Simulation summary

Task: estimate the HSE06 result for N on O's site with added H near the interface of amorphous SiO2 on amorphous InGaZnO4 (model 2) (a-InGaZnO4 side of interface 1, d = 1.5 Å) (remark: one site in one model; shallow levels aren't counted; the passivant doesn't stay bonded at the defect; a nearby site is lower; a lower state of another sort isn't counted; includes a wider rearrangement of the stack; a more oxidized form may be more stable; its depth differs with its charge).
Answer: most stable defect charge state with the Fermi energy at the amorphous InGaZnO4 valence-band edge 6 e

Task: estimate the TASK result for C_O near the a-Al2O3/a-InGaZnO4 interface (a-InGaZnO4 side of interface 2, d = 6.3 Å) (remark: one site in one model; shallow levels aren't counted; includes a wider rearrangement of the stack; a lower state of another sort isn't counted).
Answer: most stable defect charge state with the Fermi energy at the amorphous InGaZnO4 valence-band edge 6 e and stable charge state at the CBM of amorphous InGaZnO4 4 e

Q: What does HISS give for Ga-site Sn with added F close to the a-HfO2/a-InGaZnO4 interface (a-InGaZnO4 side of interface 1, d = 1.1 Å) (remark: one site in one model; shallow levels aren't counted; the passivant doesn't stay bonded at the defect; includes a wider rearrangement of the stack)?
A: The most stable defect charge state with the Fermi energy at the amorphous InGaZnO4 valence-band edge is 2 e and the stable charge state at the CBM of amorphous InGaZnO4 is 0.00 e.